Compound & Space group & System & Functional & Nearest-neighbour Y–Se distance, charge state +1 [angstrom] & Y off-site displacement, q = +1 [angstrom] \\
\hline
MgZn3Se4 & P-43m & Y on Mg's site, an ordered alloy & r²SCAN & 2.70 & 0.02 \\